Simulation summary

Within r2SCAN, Ag₂HgGeSe₂S₂ (No. 5) is found to have a ρ of 5.99 g/cc, an energy above the convex hull of competing phases of 12 meV atom⁻¹ and a cohesive energy E_c of 2.90 eV atom⁻¹.
PtIn (No. 194) was studied in r2SCAN, where its rigidity modulus equals 33 GPa and its Young's modulus equals 92 GPa.
Within r2SCAN+rVV10, K₃Au₃I₈ (No. 15) is found to have a magnetization M of 0.00 μB/atom.
ZnBe2Se3 (Cc) was studied in DD-r2SCANH with spin-orbit coupling, where its calculated E_gap equals 3.91 eV.
Within r2SCAN, Mn₅Fe (No. 65) is found to have a ρ of 6.77 g/cc, an energy above the convex hull of competing phases of 35 meV atom⁻¹, a cohesive energy E_c of 3.43 eV atom⁻¹ and a density of states at the Fermi energy of 0.50 per eV per atom.
The (100) surface of NdCu4Al8 (I4/mmm) was studied in r2SCAN, where its r2SCAN-calculated hydrogen adsorption energy ΔE_H equals -0.59 eV.
Within r2SCAN, HfSnO₄ (No. 13) is found to have an electronic dielectric constant of 4.23, a min. optical phonon freq. (Γ point) of 117 cm^-1 and a highest optical phonon frequency for q → 0 including the nonanalytic term of 761 cm^-1.
NaLuS2 (R-3m) was studied in r2SCAN+rVV10, where its ρ equals 5.12 g/cc, its energy above the convex hull of competing phases equals -182 meV atom⁻¹ and its cohesive energy E_c equals 5.09 eV atom⁻¹.
Within r2SCAN, a (100)-oriented Nb₆InBi surface (No. 200) (remark: on the Nb side of (100), next to Nb) is found to have a r2SCAN dissociative adsorption energy of H₂O (adjacent fragments) of -2.49 eV.
LaAsO4 (I41/a) was studied in r2SCAN+rVV10, where its formation energy from the elements equals -2.66 eV atom⁻¹. In experiments on LaAsO4 (P21/c), the formation enthalpy is -1556.9 kJ/mol, or -2.6894 eV/atom (298 K).
Within r2SCAN, a (011)-oriented LaYO₃ surface (No. 73) is found to have a specific surface energy of 1.06 J/m^2.
CuAl₇W₁₂O₄₈ (No. 1) was studied in r2SCAN, where its V/N equals 15.3 A^3/atom.
HfIn₃₁Sb₃₂ (No. 215) was studied in r2SCAN+rVV10, where its V/N equals 34.7 A^3/atom.
Nb₂Co₃Ga (No. 194) was studied in r2SCAN, where its maximum on-site magnetic moment equals 1.90 μ_B, its magnetisation μ_0M equals 0.91 T, its abs(P(E_F)) equals 10 % and its energy by which FM order is favored over the best competing order equals 36 meV per magnetic atom.
MgMnB₂O₅ (No. 2) was studied in HSE06 (on a learned potential's structures, which DFT didn't relax again where its forces were small, with any size correction from that potential's own relaxations, and in HSE06's lattice), where its HSE06 diffusion barrier for interstitial copper along the most favourable path equals 0.382 eV.
LiCeZnAs₂ (No. 156) was studied in r2SCAN+rVV10, where its formation energy from the elements equals -1.04 eV atom⁻¹.
Sm₂BiO₂ (No. 139) was studied in r2SCAN, where its rigidity modulus equals 35 GPa and its Young's modulus equals 91 GPa.
The (10-12) surface of Fe2Co3Si (P-3m1) was studied in r2SCAN, where its specific surface energy equals 2.41 J/m^2.
Within r2SCAN, CaLu₂ZrN₄ (No. 42) is found to have a calculated E_gap of 0.95 eV.
Hf2GaSb3 (P-4m2) (species: HF) was studied in r2SCAN, where its exothermicity of the HF uptake reaction equals 2.47 eV per molecule and its first-step gravimetric HF capacity equals 3.2 %.
BiZr₂NbO₈ (No. 2) was studied in r2SCAN+rVV10, where its bulk elastic modulus equals 148 GPa.
Within r2SCAN, Zr4C3N (R-3m) is found to have a ρ of 6.70 g/cc, an energy above the convex hull of competing phases of 7 meV atom⁻¹, a cohesive energy E_c of 7.57 eV atom⁻¹ and a density of states at the Fermi energy of 0.14 per eV per atom.
Within r2SCAN, a (001)-oriented Sr₄Zn₃Al surface (No. 25) (remark: on the first side of (001), N next to Sr, H to Sr and Zn) is found to have an activation barrier E_a for NH₃(ads) dissociation calculated with the r2SCAN functional of 0.82 eV, a r²SCAN barrier height E_b for dissociative chemisorption of gaseous NH₃ of 0.16 eV, a r2SCAN dissociative adsorption energy of NH₃ (adjacent fragments) of -1.64 eV and a NH₃ dissociation TS energy (r2SCAN) of 0.162 eV.
Within r2SCAN, GaV₂O₄ (No. 141) is found to have an elongation of the equilibrium morphology of 1, an ECS flatness of 1.02, an area-averaged γ of the equilibrium crystal shape (ECS) of 1.364 J/m^2 and a formation energy E_f of 5 nm NPs of -2.304 eV atom⁻¹.